First-principles data

La-incorporated HfO2/SiO2 on Si(001), Hf atom (bonded to 6 O at 2.03 to 2.11 Å; 5.3 Å into the amorphous HfO2 from the SiO2/HfO2 interface nearest the channel's lower face) in a stack / PBEsol ΔSCF on HSE06 geometries (remark: atoms' shifts narrowly missed their lab check; one small model of the interface; a final state kept from drawing electrons into an empty level; the frozen core made Hf's shifts 21% too large in test molecules) / core-level Hf 4f binding-energy shift (relative to the mean line inside the amorphous HfO2): -0.32 eV / initial-state part of the Hf 4f shift (relative to the mean line inside the amorphous HfO2): -0.33 eV / final-state (screening) part of the Hf 4f shift (relative to the mean line inside the amorphous HfO2): 0.01 eV
α-Al2O3 (space group R-3c, No. 167), complex formed by hafnium incorporated on the aluminum sublattice and carbon incorporated on the aluminum sublattice, charge +2, atom: Hf with 6 O at 2.02 to 2.06 Å, part of the defect / PBEsol ΔSCF on r2SCAN geometries (remark: such values missed their lab check, which had only other elements; the frozen core may make Hf's shifts 10 to 20% too large) / core-level Hf 4f binding-energy shift (relative to Hf on Al's site at charge +1): -0.42 eV
(001)-oriented monoclinic HfO2 on amorphous SiO2, Hf atom (bonded to 7 O at 2.04 to 2.48 Å; 4.6 Å from the defect's centre; 1.2 Å into the monoclinic HfO2 from the interface) at interstitial H (charge +1; 0.6 Å into the amorphous SiO2 from the interface) in a stack / HSE06 ΔSCF (remark: atoms' shifts narrowly missed their lab check; one small model of the interface; the frozen core made Hf's shifts 21% too large in test molecules) / core-level Hf 4f binding-energy shift (relative to the mean line inside the monoclinic HfO2 without the defect): 0.86 eV
β-Ga2O3, complex formed by the oxygen self-interstitial and hafnium incorporated on the gallium sublattice, charge +1, on the Ga site with 6 O at 1.94 to 2.07 Å and the O site with 3 Ga at 1.84 to 1.94 Å, atom: Hf with 7 O at 2.03 to 2.18 Å, part of the defect / r2SCAN ΔSCF (remark: such values missed their lab check, which had only other elements; the frozen core may make Hf's shifts 10 to 20% too large) / core-level Hf 4f binding-energy shift (relative to Hf on Ga's site at charge +1): -0.03 eV / initial-state part of the Hf 4f shift (relative to Hf on Ga's site at charge +1): 0.02 eV / final-state (screening) part of the Hf 4f shift (relative to Hf on Ga's site at charge +1): -0.05 eV
amorphous HfO2 on amorphous InGa3Zn2O8, Hf atom (bonded to 6 O at 2.00 to 2.25 Å; 2.6 Å from the defect's centre; 0.1 Å into the amorphous HfO2 from the interface) at an O vacancy (charge +2; 2.0 Å into the amorphous HfO2 from the interface) in a stack / PBEsol ΔSCF on HSE06 geometries (remark: atoms' shifts narrowly missed their lab check; one small model of the interface; the frozen core made Hf's shifts 21% too large in test molecules) / core-level Hf 4f binding-energy shift (relative to the same atom without the defect): 0.66 eV / initial-state part of the Hf 4f shift (relative to the same atom without the defect): 0.71 eV / final-state (screening) part of the Hf 4f shift (relative to the same atom without the defect): -0.05 eV
amorphous HfO2 on amorphous InGaZn4O7, Hf atom (bonded to 5 O at 1.96 to 2.32 Å and 1 N at 2.31 Å; bonded to the added N; 0.5 Å into the amorphous HfO2 from the interface) at an O vacancy with added N (charge +2; spin moment 1 μB; 0.6 Å into the amorphous HfO2 from the interface) in a stack / r2SCAN ΔSCF on HSE06 geometries (remark: atoms' shifts narrowly missed their lab check; one small model of the interface; the mean of any spin-split line; includes a wider rearrangement of the stack; the frozen core made Hf's shifts 21% too large in test molecules) / core-level Hf 4f binding-energy shift (relative to the mean line inside the amorphous HfO2 without the defect): -0.09 eV
amorphous HfO2 on monolayer MoS2, Hf atom (bonded to 6 O at 1.92 to 2.39 Å; 2.5 Å from the defect's centre; 6.1 Å into the amorphous HfO2 from the interface) at an O vacancy (charge +2; 4.2 Å into the amorphous HfO2 from the interface) in a stack / HSE06 ΔSCF on HSE06+D3(BJ) geometries (remark: atoms' shifts narrowly missed their lab check; one small model of the interface; the frozen core made Hf's shifts 21% too large in test molecules) / core-level Hf 4f binding-energy shift (relative to the mean line inside the amorphous HfO2 without the defect): 0.48 eV
monoclinic HfO2(010) with tungsten(110) top and bottom electrodes, Hf atom (bonded to 5 O at 2.08 to 2.18 Å and 1 W at 3.15 Å; 4.3 Å from the defect's centre; 3.0 Å into the monoclinic HfO2(010) from the electrode's outer plane) at N on O's site (1.5 Å outside the electrode's outer plane) in a stack / r2SCAN ΔSCF (remark: atoms' shifts narrowly missed their lab check; one small model of the interface; atoms move off their sites; without the defect, a final state screened by an electron from the metal, up to 1 eV under the poorly screened one; a final state screened by an electron from the metal, up to 1 eV under the poorly screened one; the frozen core made Hf's shifts 21% too large in test molecules) / core-level Hf 4f binding-energy shift (relative to the same atom without the defect): -0.16 eV